r2SCAN+rVV10 gives the removal of one surface atom as Ge(g) on H-passivated Ge(110), one H per top Ge, with 17.7 nm⁻² O added by adsorption (1.36 nm² surface cell) (remark: not checked against measurements; a rebuilt layer, which a real surface needn't reach; an upper bound) a lowest-energy removal cost among the sites examined, any ligands taken off the surface of 8.19 eV.